At the r2SCAN ΔSCF on HSE06 geometries level, a Si atom (bonded to 3 Si at 2.36 to 2.49 Å; 2.1 Å from the defect's centre; 8.6 Å into the Si from the interface) at a Si vacancy (charge 0; 7.6 Å into the Si from the interface) in a stack of SiO2 on Si(001) under 1.5% biaxial tension (remark: atoms' shifts narrowly missed their lab check; one small model of the interface; the frozen core made Si's shifts 12% too large in test molecules) shows a core-level Si 2p binding-energy shift (relative to the mean line inside the Si without the defect) of -0.04 eV. At the r2SCAN ΔSCF on HSE06 geometries level, a Si atom (bonded to 3 C at 1.88 Å and 1 Si at 2.15 Å; bonded to the added Si; 6.8 Å into the 4H-SiC from the interface) at Si on C's site (charge 0; 6.8 Å into the 4H-SiC from the interface) in a stack of SiO2/4H-SiC(11-20) (remark: atoms' shifts narrowly missed their lab check; one small model of the interface; the frozen core made Si's shifts 12% too large in test molecules) shows a core-level Si 2p binding-energy shift (relative to the mean line inside the 4H-SiC without the defect) of -0.70 eV.